Formula  System  Theory  Remark  Average initial-state O 1s BE shift vs. the same atoms in the defect-free cell [eV]
amorphous In-Zn oxide (In:Zn = 5:1)  21 O atoms (those within 4 Å of the defect) at an O vacancy holding two H (charge 0; as two H on metals; the missing O was bonded to 2 In and 1 Zn; nearest metals Zn at 1.9 Å, In at 2.2 Å, In at 2.4 Å, Zn at 3.2 Å and In at 3.4 Å)  r2SCAN meta-GGA  not checked against measurements; a learned potential made the glass; the structure isn't a minimum in HSE06  0.04